Computed values

| compound | system | theory | remark | result |
|---|---|---|---|---|
| Ge(111), with one Cl on each top Ge atom, after adsorbing 1.6 Cl per nm² | reaction Cl(g) → Cl(surface), 1.25 nm² cell | rev-vdW-DF2//r2SCAN+rVV10 | r2SCAN+rVV10 missed its lab check on metals; a rebuilt layer, which a real surface needn't reach | mean reaction energy (from zero up to this coverage) -2.04 eV |
| S adsorbed on clean Rh(111), coverage 8.0 nm⁻² | reaction 1/2 S2(g) → S(surface), surface area of 0.75 nm² per cell | r2SCAN+rVV10 | this method missed its lab check; r2SCAN+rVV10's magnetism here may be an artefact | mean reaction energy (from zero up to this coverage) -2.71 eV; mean reaction energy (from 5.4 per nm² up to this coverage) -1.65 eV |
| bare tetragonal SrTiO3(001), SrO-ended, after 5.0 O per nm² were each replaced by 2 Cl | reaction O(surface) + Cl2(g) → 2 Cl(surface) + 1/2 O2(g), surface area of 1.21 nm² per cell | HSE06//r2SCAN+rVV10 | not checked against measurements; a rebuilt layer, which a real surface needn't reach | mean reaction energy (from zero up to this coverage) -1.77 eV |
| initially bare 4H-SiC(11-20), after adsorbing 1.9 Cl per nm² | reaction HCl(g) → Cl(surface) + 1/2 H2(g), 1.07 nm² cell | RPBE//r2SCAN+rVV10 | r2SCAN+rVV10 missed its lab check on metals | mean reaction energy (from zero up to this coverage) -0.93 eV |
| initially adsorbate-free anatase TiO2(001) with 3.1 × 10¹⁴ O atoms/cm² replaced, 2 F for each O | reaction O(surface) + 2 HF(g) → 2 F(surface) + H2O(g), surface area of 1.28 nm² per cell | HSE06//r2SCAN+rVV10 | not checked against measurements; the starting surface has a lower form | mean reaction energy (from zero up to this coverage) -2.38 eV; mean reaction energy (from 1.6 per nm² up to this coverage) -1.70 eV |
| GeO2(110) (rutile, initially clean) + 2.8 HF(ads) per nm² | reaction HF(g) → HF(surface, split or whole), surface area of 1.07 nm² per cell | rev-vdW-DF2//r2SCAN+rVV10 | not checked against measurements; sensitive to the slab's thickness | mean reaction energy (from zero up to this coverage) -1.57 eV; mean reaction energy (from 1.9 per nm² up to this coverage) -1.52 eV |
| initially bare ZrN(100), after adsorbing 28.6 F per nm² | reaction F(g) → F(surface), 0.84 nm² cell | rev-vdW-DF2//r2SCAN+rVV10 | not checked against measurements; a rebuilt layer, which a real surface needn't reach; its electronic state is in doubt; the slab may be too thin | mean reaction energy (from zero up to this coverage) -5.21 eV |
| O adsorbed on clean Ag(100), coverage 12.0 nm⁻² | reaction 1/2 O2(g) → O(surface), surface area of 1.33 nm² per cell | r2SCAN+rVV10 | this method missed its lab check; a rebuilt layer, which a real surface needn't reach | mean reaction energy (from zero up to this coverage) -0.62 eV; mean reaction energy (from 9.0 per nm² up to this coverage) -0.37 eV |
| initially bare GaN(10-10), after replacing 2 N by 3 O at 4.1 places per nm² | reaction 2 N(surface) + 3 H2O(g) → 3 O(surface) + 2 NH3(g), surface area of 0.99 nm² per cell | r2SCAN+rVV10 | not checked against measurements | mean reaction energy (from zero up to this coverage) -3.02 eV; mean reaction energy (from 3.0 per nm² up to this coverage) -2.79 eV |
| initially bare Nb(110), after adsorbing 9.8 H per nm² | reaction H(g) → H(surface), 0.92 nm² cell | r2SCAN+rVV10 | this method missed its lab check | mean reaction energy (from zero up to this coverage) -3.41 eV |
| initially bare hexagonal La2O3(0001) after adsorption of 7.5 HBr per nm² | reaction HBr(g) → HBr(surface, split or whole), surface area of 1.20 nm² per cell | RPBE//r2SCAN+rVV10 | not checked against measurements; a rebuilt layer, which a real surface needn't reach | mean reaction energy (from zero up to this coverage) -1.58 eV; mean reaction energy (from 5.8 per nm² up to this coverage) -2.42 eV |
| initially clean rutile SnO2(110) with 4.7 O atoms per nm² each replaced by 2 Br atoms | reaction O(surface) + Br2(g) → 2 Br(surface) + 1/2 O2(g), surface area of 1.29 nm² per cell | rev-vdW-DF2//r2SCAN+rVV10 | not checked against measurements; sensitive to the slab's thickness | mean reaction energy (from zero up to this coverage) 0.17 eV |
| OH-terminated Si(111) face (OH:Si = 1:1 in the top layer) after 7.8 OH per nm² are replaced by Cl | reaction OH(surface) + 1/2 Cl2(g) → Cl(surface) + 1/2 O2(g) + 1/2 H2(g), surface area of 1.15 nm² per cell | RPBE//r2SCAN+rVV10 | r2SCAN+rVV10 missed its lab check on metals | mean reaction energy (from zero up to this coverage) 1.37 eV |
| initially bare GaAs(110), after adsorbing 2.2 HCl per nm² | reaction HCl(g) → HCl(surface, split or whole), 1.35 nm² cell | RPBE//r2SCAN+rVV10 | r2SCAN+rVV10 missed its lab check on metals | mean reaction energy (from zero up to this coverage) -0.78 eV; mean reaction energy (from 0.7 per nm² up to this coverage) -0.82 eV |
| α-quartz SiO2(10-10) with 7.6 vicinal silanols per nm², after replacing 0.8 OH per nm² by F | reaction OH(surface) + 1/2 F2(g) → F(surface) + 1/2 O2(g) + 1/2 H2(g), surface area of 1.31 nm² per cell | RPBE//r2SCAN+rVV10 | not checked against measurements | mean reaction energy (from zero up to this coverage) -0.56 eV |
| S adsorbed on clean W(110), coverage 14.2 nm⁻² | reaction 1/2 S2(g) → S(surface), surface area of 0.85 nm² per cell | RPBE//r2SCAN+rVV10 | r2SCAN+rVV10 missed its lab check; a rebuilt layer, which a real surface needn't reach | mean reaction energy (from zero up to this coverage) -2.05 eV; mean reaction energy (from 10.6 per nm² up to this coverage) -0.40 eV |